Computed values

compound	symmetry	theory	result
Ag4Br2ClI	I-42m	HSE	theoretical direct band gap 2.45 eV; bandgap calculated with spin–orbit coupling (SOC) 2.33 eV; theoretical lowest direct energy gap with spin–orbit effects 2.33 eV
CaPPt	P-6m2	r²SCAN	n(Pt 5d) per atom summed over filled states 9.1; normalized first moment of the occupied Pt 5d projected density of states about EF -3.70 eV; n(P 3p) per atom summed over filled states 4.1; normalized first moment of the occupied P 3p projected density of states about EF -3.71 eV
AgBaSe3Y	Cmcm	r2SCAN+rVV10 shifted to the HSE06 gap	theoretical E_onset − Eg 0.43 eV; photon energy hν at the 10 per micron onset of direct absorption 3.60 eV; coefficient of direct absorption for 589 nm light 0.00 per μm; ideal solar conversion efficiency of a 0.5 micron thick PV cell without phonon-assisted absorption 9.0 %
Ir2O6Pb	P-31m	r²SCAN	saturation magnetization 0.19 T; spin polarisation at the Fermi level 67 %
VMo5Si2	P-4m2	r²SCAN	⟨V_Bader⟩(V) 10.1 Å3; ⟨V_Bader⟩(Mo) 14.9 Å3; ⟨V_Bader⟩(Si) 14.9 Å3
Ca3IrAg	Fmmm	r²SCAN	L* 78; a* 0.00; b* coordinate in CIELAB colour space 7; chroma (C*ab) 7
BiEu2K2Sb	P4mm	r2SCAN+U	average spin moment per Eu atom including induced moments 6.96 Bohr magnetons
CrTi(PO4)2	P1	r2SCAN+U	energy above the hull (EAH) 33 meV/atom; crystal density 3.27 g/cc